Simulation summary

[r2SCAN] CsHgBiF6 (space group P312, No. 149) (remark: doubtful): conduction-band effective mass = 8.38 m_0
[r2SCAN] Ta2W3MoN6 (space group P3m1, No. 156), neutral vacancy on the N sublattice (next to 3 Mo and 1 W), 48-atom cell, chemical potentials of the pure elements: formation enthalpy = 0.95 eV
[LDA] Mo2CoNi2Si4 (space group P-3m1, No. 164), (10-10) surface, slab thickness = 9.8 Å (remark: doubtful: it includes the strain energy of another functional's geometry): surface energy σ = 1.87 J m-2
[PBEsol] IrNi3Se8 (space group P-3m1, No. 164), two-dimensional structure, 1-layer (remark: doubtful: it includes the strain energy of another functional's geometry): formation enthalpy = -0.19 eV per atom
[optB88-vdW] CdZn4O5 (space group Imm2, No. 44), N substitutional on O (next to 2 Cd and 2 Zn), 1 out of 15: net spin magnetization integrated over the cell = 1 μB, largest local magnetic moment (spin contribution) = 0.658 μB
[HSE06] MnRh5In4 (space group P4/mmm, No. 123), (101) surface, slab thickness = 6.2 Å: computed VBM–CBM gap = 0.00 eV
[rVV10] Pd5Sn7 (space group I4mm), neutral Pd vacancy (10-fold site), 36-atom cell: density of states within about 0.4 eV of the Fermi energy = 0.389 states/eV per atom
[r2SCAN] ZnInNO (space group Pmc2_1, No. 26), neutral vacancy on the In sublattice, 32 atoms/cell: net spin magnetization integrated over the cell = 2.989 μB, largest local magnetic moment (spin contribution) = 0.773 μB
[r²SCAN+rVV10] SnGeTe2 (space group Pmc21), sheet, 2 layers (remark: doubtful: the cells may differ in a second way, such as a distortion that only some of them made, so their differences needn't come from the stated change): average distance from each atom to its closest neighbor = 2.832 Å, thickness d from the bottommost to the topmost atom = 9.299 Å, average spacing between neighboring layers = 6.280 Å
[r2SCAN] GdDyV2O8 (space group I-4m2, No. 119): formation enthalpy = -3.24 eV per atom
[LDA] Cu2InAlS2Se2 (space group C2), (100) surface, 11.0 Å film: ionization energy = 4.87 eV
[HSE06] Zr3Co2Zn (space group P4/mmm), neutral N interstitial, 24-atom cell: density of states within about 0.4 eV of the Fermi energy = 0.610 states/eV per atom
[r2SCAN] wolframite InTaO4, Zn substitutional on In, 1 out of 4: lattice constant a = 4.801 Å, length of lattice vector b = 5.796 Å, unit-cell edge length c = 5.138 Å, avg. dopant–NN distance (6 neighbors) = 2.118 Å, change in average atomic volume = -1.483 %
[HSE06] CdIn2SeTe3 (space group P1, No. 1), neutral Te-on-Cd antisite defect, 35 atoms/cell: computed largest eigenvalue gap in the neighborhood of the Fermi level = 1.412 eV, computed gap between the highest occupied and lowest unoccupied levels = 1.412 eV
[HSE06] YInGeS4 (space group P2_1, No. 4), Sc substitutional on Y, 1 out of 4: energy of substitution = 0.90 eV
[Stillinger-Weber (force field)] ZnCd4Se4S (space group I-4, No. 82): θD^el = 272.8 K
[r2SCAN] MgCu2SiS4 (space group Pmn21), Ga substituting for Mg, 1 in 4: net spin magnetization integrated over the cell = 1 μB, largest local magnetic moment (spin contribution) = 0.247 μB
[PET-OMat-S (machine-learned potential)] MgCd3Zn2Te6 (space group Cm, No. 8): formation enthalpy = -0.52 eV per atom
[MACE-MPA-0 (machine-learned potential)] Na3Ba3PBi2 (space group P-62m, No. 189), (10-10) surface, slab thickness = 21.7 Å: surface energy σ = 0.52 J m-2
[PBEsol] Rh8Pd (space group I4/mmm): density of states within about 0.2 eV of the Fermi energy = 1.422 states/eV per atom, Voigt–Reuss–Hill shear modulus = 155.9 GPa, polycrystalline Young's modulus (Hill) = 395.2 GPa, elastic constant C11 = 510.4 GPa, elastic constant C12 = 134.3 GPa, elastic constant C13 = 205.9 GPa
[revTPSS] IrPt2PdSi4 (space group Pm), Ge substituting for Si (site 4 of 4), 25% Ge: density of states within about 0.4 eV of the Fermi energy = 0.246 states/eV per atom
[r²SCAN+D3(BJ)-ATM+SOC] La2Pt3InGe4 (space group P-4m2, No. 115): density of states within about 0.4 eV of the Fermi energy = 0.317 states/eV per atom
[HSE06] Zr3Ag5 (space group P4/mmm, No. 123), (110) surface, slab thickness = 9.4 Å: work function φ = 4.13 eV
[PBEsol] ZrTi2Nb2N5 (space group I4mm, No. 107), (110) surface, slab thickness = 8.7 Å: work function φ = 2.76 eV